First-principles data

## baddeleyite (zirconium(IV) oxide), point defect $\mathrm{Rh_{Zr}}$
r2SCAN with HSE06 band edges results
zero-phonon line for electron capture in charge state 0: 3.20 eV
E$_{rel}$ (e⁻ capture at q = 0): 0.72 eV
mean phonon energy of the q → q − 1 electron-capture transition with q = 0: 67 meV
lower-bound Huang-Rhys factor for capture of an electron by the defect with charge 0: 10.9
classical barrier for nonradiative electron capture in the 0 charge state: 2.12 eV
free-to-bound emission linewidth at room temperature (electron capture in charge state 0): 0.56 eV

## molybdenite (moly disulfide) [P6$_3$/mmc], point defect $\mathrm{Ge_{Mo}}$
r2SCAN+rVV10 with HSE06 band edges results
E$_{ZPL}$ (hole capture, initial charge -2): 0.86 eV
structural relaxation energy after a defect of charge -2 captures a hole: 0.03 eV
free-to-bound emission linewidth at room temperature (hole capture in charge state -2): 0.09 eV

## 4H-carborundum [P6$_3$mc], point defect $\mathrm{Cu_{Si}}$, Wyckoff 2b site, 4-fold coordinated by C, mean neighbour distance 1.89 Å
DD-RSH-CAM results
remark: this method missed its lab check on levels
E$_{ZPL}$ (hole capture, initial charge -2): 1.69 eV
structural relaxation energy after a defect of charge -2 captures a hole: 0.35 eV
average phonon energy ⟨ħω⟩ for hole trapping at a defect of charge -2: 76 meV
HR factor S, lower limit (h⁺ capture, charge state -2): 4.7
classical nonradiative hole-trapping barrier (defect charge -2 before capture): 1.26 eV
PL peak position for radiative hole capture by the -2 charge state: 1.34 eV

## HfZrO4 [P21], Cr on Zr's site, an ordered alloy
r2SCAN with HSE06 band edges results
remark: this method missed its lab check on levels
zero-phonon line for electron capture in charge state 0: 3.67 eV
E$_{rel}$ (e⁻ capture at q = 0): 1.22 eV
mean phonon energy of the q → q − 1 electron-capture transition with q = 0: 71 meV
lower-bound Huang-Rhys factor for capture of an electron by the defect with charge 0: 17.2
classical barrier for nonradiative electron capture in the 0 charge state: 1.24 eV
free-to-bound emission linewidth at room temperature (electron capture in charge state 0): 0.74 eV

## h-boron nitride [#194], substitutional Cu on the B site
DD-RSH-CAM results
remark: this method missed its lab check on levels
zero-phonon line for electron capture in charge state 0: 3.79 eV
E$_{rel}$ (e⁻ capture at q = 0): 0.45 eV
mean phonon energy of the q → q − 1 electron-capture transition with q = 0: 146 meV
classical barrier for nonradiative electron capture in the 0 charge state: 6.21 eV
emission maximum assuming radiative electron capture by a center of charge 0: 3.34 eV
free-to-bound emission linewidth at room temperature (electron capture in charge state 0): 0.61 eV

## hawleyite (cadmium monosulfide), point defect $\mathrm{Co_{Cd}}$
r2SCAN with HSE06 band edges results
remark: this method missed its lab check on levels
zero-phonon line for electron capture in charge state +1: 1.86 eV
E$_{rel}$ (e⁻ capture at q = +1): 0.26 eV
mean phonon energy of the q → q − 1 electron-capture transition with q = +1: 32 meV
lower-bound Huang-Rhys factor for capture of an electron by the defect with charge +1: 8.1
classical barrier for nonradiative electron capture in the +1 charge state: 2.42 eV
free-to-bound emission linewidth at room temperature (electron capture in charge state +1): 0.29 eV